* tetragonal ordered Al0.5Ga0.5P in P-4m2, #115, periodic 4/4 multilayer: PBE+D3 hole effective mass mh* harmonically averaged over directions 0.310 m₀
* Mg3Zn3S4Se2 in R3, 1 + 1 superlattice: PBEsol hole effective mass mh* harmonically averaged over directions 0.396 m₀
* A-type Y2O3 in P-3m1: r2SCAN hole effective mass mh* harmonically averaged over directions 0.929 m₀
* orthorhombic InN3Sc2 in Immm, #71: PBEsol (remark: doubtful) hole effective mass mh* harmonically averaged over directions 0.574 m₀